Simulation summary

1. monoclinic ZrO2 (P21/c), Mg on Zr's site next to interstitial H, charge 0, spin 1/2, about C1 symmetry, nucleus: Zr with 7 O at 2.08 to 2.19 Å, 2.08 Å from the atom with the most spin: r2SCAN on HSE06 geometries (remark: this charge is never the stable one; the isotropic part is numerically unsure by about 3 MHz; the isotropic part lacks core polarization; in a test radical the isotropic part was over 25% off the all-electron value) isotropic ⁹¹Zr HFCC 12.6 MHz